First-principles data

* Sr-doped polar orthorhombic Hf₀.₅Zr₀.₅O₂ (Pca2₁) with Sr on 3.12% of cation sites and charge-compensating vacancies on 1.56% of O sites, biaxially strained (+1%) (111) film, single Zr₁₆Hf₁₅SrO₆₃ SQS, coherent polarization reversal through the tetragonal structure: HSE06 on r²SCAN+rVV10 geometries computed bandgap energy (at the transition state) 5.48 eV
* TiO₂ in the rutile structure with Gd on 1 of the Ti sites and F on 1 of the O sites in 16 formula units, lowest-energy configuration in the search, zero-stress geometry, symmetry Cm: r²SCAN+rVV10 (remark: not checked against measurements; the rutile cell can't hold a distortion that may lower it; 4f levels left out) computed bandgap energy 2.31 eV
* BaZrO₃ perovskite (1 In replacing Zr, 1 H interstitial, 8-f.u. cell), configuration: lowest-energy found, stress: none, space group: Pm: PBEsol (remark: not checked against measurements) computed bandgap energy 3.21 eV
* flat-constrained layered hexagonal Zn₀.₆₇Mg₀.₃₃O with 2.08% S substitution on the anion sublattice, unstressed, disorder represented by a single Zn₃₂Mg₁₆O₄₇S quasirandom cell: r2SCAN (remark: the same calculation in HSE06 missed its lab check) computed bandgap energy (counting any defect levels) 1.99 eV
* 2D heterojunction of monolayer SnS₂ and polar α-In₂Se₃-structured monolayer Ga₂Se₃, 1×1 overlayer on a 1×1 polar substrate strained to fit, tetrahedral side up, substrate P↑ (toward SnS₂): HSE06 on r²SCAN+rVV10 geometries (remark: not checked against measurements; rough, as the gap is nearly or fully closed) computed bandgap energy 0.00 eV
* rocksalt (RS) Al₀.₆₇Sc₀.₃₃N supercell with substitutional doping of 2.08 Si per 100 cations and 2.08 C per 100 anions, unstressed, disorder represented by a single Al₃₁Sc₁₆SiCN₄₇ quasirandom cell: LDA (remark: the same calculation in HSE06 missed its lab check) computed bandgap energy (counting any defect levels) 1.11 eV
* polar orthorhombic (Pca21) Hf0.5Zr0.5O2 with Ce on 12.5% of the cation sites, clamped to the polar phase's (001) plane at 0% biaxial strain, in its own lowest orientation, one quasi-random Hf14Zr14Ce4O64 cell: LDA (remark: not checked against measurements) computed bandgap energy (counting any defect levels) 2.08 eV
* bilayer of MoSiGeN4 (N-Ge-N-Mo-N-Si-N from the bottom) on WSi2N4 in AbBcBbA BcCaCcB stacking, stacking notation starts at the bottom, capitals mark anions, common in-plane lattice imposed on the layers: HSE06 on r²SCAN+rVV10 geometries (remark: not checked against measurements) computed bandgap energy 1.11 eV
* wurtzite AlN with 12.5% Sr and 12.5% Ti on the cation sublattice, unstressed, disorder represented by a single Al₃₆Sr₆Ti₆N₄₈ quasirandom cell: HSE06 on r²SCAN+rVV10 geometries (remark: this method missed its lab check) computed bandgap energy (counting any defect levels) 2.00 eV
* ZrO₂, tetragonal, S.G. P42/nmc, cation sites 12.5% Sc and 6.25% W, unstressed, disorder represented by a single Zr₂₆Sc₄W₂O₆₄ quasirandom cell: HSE06 (remark: not checked against measurements; the tetragonal cell is distorted, and is tetragonal only on average) computed bandgap energy (counting any defect levels) 4.55 eV
* layered hexagonal (held flat) ZnS with Ca on 8.33% of the cation sites, stress-free, one quasi-random Zn44Ca4S48 cell: LDA (remark: the same calculation in HSE06 missed its lab check) computed bandgap energy (counting any defect levels) 1.26 eV
* rs-AlN with 4.17 cation% Be and 4.17 cation% Sn, unstressed, disorder represented by a single Al₄₄Be₂Sn₂N₄₈ quasirandom cell: HSE06 on r²SCAN+rVV10 geometries (remark: this method missed its lab check) computed bandgap energy (counting any defect levels) 5.06 eV
* wurtzite GaN alloyed with Gd at 33.3% of the cation sites, (0001) film, -1% biaxial strain, Ga₃₂Gd₁₆N₄₈ SQS cell, homogeneous polarization switching via the h-BN-like structure: HSE06 on r²SCAN+rVV10 geometries (remark: 4f levels left out) computed bandgap energy (at the transition state) 2.37 eV
* polar orthorhombic (Pca21) Hf0.75Zr0.25O2 with Ca on 6.25% of the cation sites and compensating vacancies on 3.12% of the O sites, stress-free, one quasi-random Hf23Zr7Ca2O62 cell, uniform polarization reversal through the tetragonal structure: HSE06 on r²SCAN+rVV10 geometries (remark: the tetragonal structure is distorted) computed bandgap energy (at the transition state) 5.39 eV
* vacancy-containing ZrO₂, antipolar o-phase (Pbca), 1.56% of O lattice sites unoccupied without compensation, in its most stable orientation for a coherent match to the (111) plane of the polar polymorph under -2% biaxial strain, Zr₃₂O₆₃ supercell: LDA (remark: not checked against measurements) computed bandgap energy (counting any defect levels) 1.34 eV
* ZrO₂ (Pca2₁) doped with Ce at 6.25% of the cation sublattice, (001) film, +3% biaxial strain, one Zr₃₀Ce₂O₆₄ SQS: LDA (remark: not checked against measurements) computed bandgap energy (counting any defect levels) 2.02 eV